Calculated properties

r2SCAN meta-GGA gives MgTaPt$_{6}$ in Cmmm an average nearest-neighbor distance around Mg (CN = 12) of 2.802 Å. r2SCAN meta-GGA gives Pt$_{4}$Pd$_{4}$MgCd in C2/m an average nearest-neighbor distance around Mg (CN = 12) of 2.803 Å and an average nearest-neighbor distance around Cd (CN = 12) of 2.805 Å.